{"formula": "NiAs-type ZrTe", "sg": "P63/mmc", "xc": "r2SCAN", "remark": "doubtful", "mean Fermi velocity [10⁵ m/s]": 3.259, "Drude plasma energy (mean over directions) [eV]": 2.733, "Drude plasma energy (along c) [eV]": 2.795}
{"formula": "SnBiAu2", "sg": "P-6m2", "xc": "r2SCAN", "remark": "doubtful", "mean Fermi velocity [10⁵ m/s]": 8.082}
{"formula": "SnCuAg2", "sg": "I-4m2", "xc": "PBE", "remark": "doubtful", "mean Fermi velocity [10⁵ m/s]": 9.006}
{"formula": "L12 Ga3Sc", "case": "-1.5% biaxial strain in the (111) plane", "xc": "PBE", "remark": "doubtful", "mean Fermi velocity [10⁵ m/s]": 6.204}
{"formula": "InAu2Zr", "sg": "Fm-3m", "case": "on the lattice of ZrCu2In", "xc": "MS2", "remark": "doubtful", "mean Fermi velocity [10⁵ m/s]": 7.686}
{"formula": "CrB-type PbBa", "xc": "PBE", "remark": "doubtful", "mean Fermi velocity [10⁵ m/s]": 3.847}
{"formula": "CuCd", "sg": "P4/mmm", "case": "on the lattice of PdCd", "xc": "LDA", "remark": "doubtful", "mean Fermi velocity [10⁵ m/s]": 13.97}
{"formula": "epsilon-TiH2", "xc": "r2SCAN", "remark": "doubtful", "mean Fermi velocity [10⁵ m/s]": 2.749}
{"formula": "Ag2CuAl", "sg": "I-4m2", "xc": "r2SCAN", "remark": "doubtful", "mean Fermi velocity [10⁵ m/s]": 10.72}
{"formula": "D022 Al3V", "case": "+3% biaxial strain in the (001) plane, other dimensions held", "xc": "PBE", "mean Fermi velocity [10⁵ m/s]": 2.069}
{"formula": "L10 AuPd", "xc": "PBE", "mean Fermi velocity [10⁵ m/s]": 5.185}
{"formula": "In3La", "sg": "Pm-3m", "xc": "PBE+D3(BJ)", "remark": "doubtful", "mean Fermi velocity [10⁵ m/s]": 5.801}
{"formula": "alpha′-InAg3", "case": "at 7.5 GPa", "xc": "LDA", "mean Fermi velocity [10⁵ m/s]": 12.98}
{"formula": "NaCl-type ZnSe", "xc": "PBE+D3(BJ)", "mean Fermi velocity [10⁵ m/s]": 4.880}
{"formula": "CuRuTi2", "sg": "P4mm", "xc": "PBEsol", "mean Fermi velocity [10⁵ m/s]": 2.718, "shear modulus (Hill average) [GPa]": 71.84, "Young's modulus (Hill average) [GPa]": 188.9, "elastic constant C11 [GPa]": 238.5, "elastic constant C12 [GPa]": 135.0, "elastic constant C13 [GPa]": 134.1}
{"formula": "β-brass (CuZn)", "sg": "Pm-3m", "case": "at 12 GPa", "xc": "PBEsol", "mean Fermi velocity [10⁵ m/s]": 13.66, "Drude plasma energy (mean over directions) [eV]": 9.990, "resistivity times mean free path, ρλ (mean over directions) [10⁻¹⁶ Ω m²]": 6.777}
{"formula": "SnCdS2", "sg": "P-4m2", "case": "on the lattice of CdZnS2", "xc": "rev-vdW-DF2", "mean Fermi velocity [10⁵ m/s]": 3.112}
{"formula": "CuIr", "sg": "P-6m2", "xc": "PBEsol", "remark": "doubtful", "mean Fermi velocity [10⁵ m/s]": 3.004}
{"formula": "Al2CuIr", "sg": "P-6m2", "xc": "PBEsol", "remark": "doubtful", "mean Fermi velocity [10⁵ m/s]": 4.810}
{"formula": "Mo3W", "sg": "P4/mmm", "xc": "LDA", "mean Fermi velocity [10⁵ m/s]": 4.894}
{"formula": "beta′-ZnAu", "xc": "PBEsol", "remark": "doubtful", "mean Fermi velocity [10⁵ m/s]": 15.25}
{"formula": "YAg2Sn", "sg": "Fm-3m", "case": "on the lattice of YPd2Sn", "xc": "optB88-vdW", "remark": "doubtful", "mean Fermi velocity [10⁵ m/s]": 8.280}
{"formula": "alpha-Zr", "xc": "LDA", "remark": "doubtful", "mean Fermi velocity [10⁵ m/s]": 2.929}
{"formula": "IrSn2", "sg": "Fm-3m", "xc": "r2SCAN", "remark": "doubtful", "mean Fermi velocity [10⁵ m/s]": 8.140}
{"formula": "B2 CoAl", "sg": "Pm-3m", "xc": "r2SCAN", "remark": "doubtful", "mean Fermi velocity [10⁵ m/s]": 2.960}
{"formula": "VFe2In", "sg": "Fm-3m", "case": "on the lattice of VFe2Al", "xc": "LDA", "mean Fermi velocity [10⁵ m/s]": 1.947, "largest spin moment on one atom [μB]": 0.000}
{"formula": "hexagonal close-packed Re", "xc": "LDA", "mean Fermi velocity [10⁵ m/s]": 5.725}
{"formula": "Cu2AgRu", "sg": "P4/mmm", "xc": "PBEsol", "remark": "doubtful", "mean Fermi velocity [10⁵ m/s]": 4.180}
{"formula": "RuCu2Al", "sg": "F-43m", "xc": "r2SCAN", "mean Fermi velocity [10⁵ m/s]": 5.424}
{"formula": "InCuAu2", "sg": "P3m1", "case": "on the lattice of Au2AgIn", "xc": "LDA", "mean Fermi velocity [10⁵ m/s]": 9.730}
{"formula": "InGaNAs", "sg": "R3m", "xc": "r2SCAN", "remark": "doubtful", "mean Fermi velocity [10⁵ m/s]": 3.586}
{"formula": "Al3Ag", "sg": "Pm-3m", "xc": "LDA", "remark": "doubtful", "mean Fermi velocity [10⁵ m/s]": 13.33}